Task: estimate the r2SCAN+rVV10 shifted to the HSE06 gap result for Cr1 F6 (R-3, No. 148).
Answer: photon energy hν at the 1 per micron onset of direct absorption 3.50 eV, calculated E<sub>onset</sub> − E<sub>g</sub> 0.12 eV, photon energy hν at the 10 per micron onset of direct absorption 3.59 eV, α<sub>dir</sub>(589 nm) 0.00 per μm and photovoltaic efficiency limit of a 0.5 μm film from direct optical transitions 1.3 %

Task: estimate the r2SCAN+U+rVV10 shifted to the HSE06 gap result for RbMnPuCl6 (P-31c).
Answer: photon energy hν at the 1 per micron onset of direct absorption 5.74 eV, calculated E<sub>onset</sub> − E<sub>g</sub> 2.14 eV, photon energy hν at the 10 per micron onset of direct absorption 6.40 eV, α<sub>dir</sub>(589 nm) 0.00 per μm and photovoltaic efficiency limit of a 0.5 μm film from direct optical transitions 0.1 %

Q: What does r2SCAN+rVV10 shifted to the HSE06 gap give for C8H12N6NiO2S2 (P21/c)?
A: The photon energy hν at the 1 per micron onset of direct absorption is 5.52 eV, the calculated E<sub>onset</sub> − E<sub>g</sub> is 0.24 eV, the photon energy hν at the 10 per micron onset of direct absorption is 6.22 eV, the α<sub>dir</sub>(589 nm) is 0.00 per μm and the photovoltaic efficiency limit of a 0.5 μm film from direct optical transitions is 0.0 %.

Task: estimate the r2SCAN shifted to the HSE06 gap result for Ca2 Fr1 O10 Ta3 (P4/mmm, No. 123).
Answer: photon energy hν at the 1 per micron onset of direct absorption 4.82 eV, calculated E<sub>onset</sub> − E<sub>g</sub> 1.18 eV, photon energy hν at the 10 per micron onset of direct absorption 5.71 eV, α<sub>dir</sub>(589 nm) 0.00 per μm and photovoltaic efficiency limit of a 0.5 μm film from direct optical transitions 0.0 %

Task: estimate the r2SCAN+U shifted to the HSE06 gap result for Ag3 Cr1 F6 (R-3c, No. 167).
Answer: photon energy hν at the 1 per micron onset of direct absorption 4.32 eV, calculated E<sub>onset</sub> − E<sub>g</sub> 0.77 eV, photon energy hν at the 10 per micron onset of direct absorption 5.48 eV, α<sub>dir</sub>(589 nm) 0.00 per μm and photovoltaic efficiency limit of a 0.5 μm film from direct optical transitions 0.1 %

Q: What does r2SCAN+U shifted to the HSE06 gap give for Mn1 O24 P6 Ti4 (R-3, No. 148)?
A: The photon energy hν at the 1 per micron onset of direct absorption is 4.28 eV, the calculated E<sub>onset</sub> − E<sub>g</sub> is 0.17 eV, the photon energy hν at the 10 per micron onset of direct absorption is 4.52 eV, the α<sub>dir</sub>(589 nm) is 0.00 per μm and the photovoltaic efficiency limit of a 0.5 μm film from direct optical transitions is 0.0 %.

Q: What does r2SCAN shifted to the HSE06 gap give for H7 K2 O9 P3 (P-1, No. 2)?
A: The photon energy hν at the 1 per micron onset of direct absorption is 8.35 eV, the calculated E<sub>onset</sub> − E<sub>g</sub> is 0.01 eV, the photon energy hν at the 10 per micron onset of direct absorption is 8.62 eV, the α<sub>dir</sub>(589 nm) is 0.00 per μm and the photovoltaic efficiency limit of a 0.5 μm film from direct optical transitions is 0.0 %.

Q: What does r2SCAN+U shifted to the HSE06 gap give for Co2 O8 P2 Sr1 (P-1, No. 2)?
A: The photon energy hν at the 1 per micron onset of direct absorption is 5.14 eV, the calculated E<sub>onset</sub> − E<sub>g</sub> is 0.32 eV, the photon energy hν at the 10 per micron onset of direct absorption is 6.47 eV, the α<sub>dir</sub>(589 nm) is 0.00 per μm and the photovoltaic efficiency limit of a 0.5 μm film from direct optical transitions is 0.0 %.

Task: estimate the r2SCAN shifted to the HSE06 gap result for Mo2 O9 Zn3 (P2<sub>1</sub>/m, No. 11).
Answer: photon energy hν at the 1 per micron onset of direct absorption 4.58 eV, calculated E<sub>onset</sub> − E<sub>g</sub> 0.09 eV, photon energy hν at the 10 per micron onset of direct absorption 5.17 eV, α<sub>dir</sub>(589 nm) 0.00 per μm and photovoltaic efficiency limit of a 0.5 μm film from direct optical transitions 0.0 %

Q: What does r2SCAN+rVV10 shifted to the HSE06 gap give for C<sub>17</sub>H<sub>15</sub>NO<sub>4</sub> (P1, No. 1)?
A: The photon energy hν at the 1 per micron onset of direct absorption is 3.52 eV, the calculated E<sub>onset</sub> − E<sub>g</sub> is 0.02 eV, the photon energy hν at the 10 per micron onset of direct absorption is 3.57 eV, the α<sub>dir</sub>(589 nm) is 0.00 per μm and the photovoltaic efficiency limit of a 0.5 μm film from direct optical transitions is 1.2 %.

Q: What does r2SCAN shifted to the HSE06 gap give for SrCu(SO4)2 (P-1)?
A: The photon energy hν at the 1 per micron onset of direct absorption is 4.16 eV, the calculated E<sub>onset</sub> − E<sub>g</sub> is 0.05 eV, the photon energy hν at the 10 per micron onset of direct absorption is 5.25 eV, the α<sub>dir</sub>(589 nm) is 0.00 per μm and the photovoltaic efficiency limit of a 0.5 μm film from direct optical transitions is 0.0 %.

Q: What does r2SCAN+rVV10 shifted to the HSE06 gap give for Br4 Cs1 Np1 (Cmcm, No. 63)?
A: The photon energy hν at the 1 per micron onset of direct absorption is 4.50 eV, the calculated E<sub>onset</sub> − E<sub>g</sub> is 0.75 eV, the photon energy hν at the 10 per micron onset of direct absorption is 4.66 eV, the α<sub>dir</sub>(589 nm) is 0.00 per μm and the photovoltaic efficiency limit of a 0.5 μm film from direct optical transitions is 0.1 %.

Task: estimate the r2SCAN shifted to the HSE06 gap result for Ga2 Mn1 S2 Se2 (P1, No. 1).
Answer: photon energy hν at the 1 per micron onset of direct absorption 3.08 eV, calculated E<sub>onset</sub> − E<sub>g</sub> 0.08 eV, photon energy hν at the 10 per micron onset of direct absorption 3.51 eV, α<sub>dir</sub>(589 nm) 0.00 per μm and photovoltaic efficiency limit of a 0.5 μm film from direct optical transitions 3.7 %

Q: What does r2SCAN shifted to the HSE06 gap give for C2 K1 O6 Sb1 (C2/c, No. 15)?
A: The photon energy hν at the 1 per micron onset of direct absorption is 5.97 eV, the calculated E<sub>onset</sub> − E<sub>g</sub> is 0.15 eV, the photon energy hν at the 10 per micron onset of direct absorption is 6.10 eV, the α<sub>dir</sub>(589 nm) is 0.00 per μm and the photovoltaic efficiency limit of a 0.5 μm film from direct optical transitions is 0.0 %.

Q: What does r2SCAN+rVV10 shifted to the HSE06 gap give for Br6 Li1 Pb2 Tl1 (R3, No. 146)?
A: The photon energy hν at the 1 per micron onset of direct absorption is 3.48 eV, the calculated E<sub>onset</sub> − E<sub>g</sub> is 0.03 eV, the photon energy hν at the 10 per micron onset of direct absorption is 3.88 eV, the α<sub>dir</sub>(589 nm) is 0.00 per μm and the photovoltaic efficiency limit of a 0.5 μm film from direct optical transitions is 1.3 %.

Q: What does r2SCAN+U shifted to the HSE06 gap give for Fe3 Mn2 Nb1 O24 P6 (R3, No. 146)?
A: The photon energy hν at the 1 per micron onset of direct absorption is 3.49 eV, the calculated E<sub>onset</sub> − E<sub>g</sub> is 0.07 eV, the photon energy hν at the 10 per micron onset of direct absorption is 4.23 eV, the α<sub>dir</sub>(589 nm) is 0.00 per μm and the photovoltaic efficiency limit of a 0.5 μm film from direct optical transitions is 1.2 %.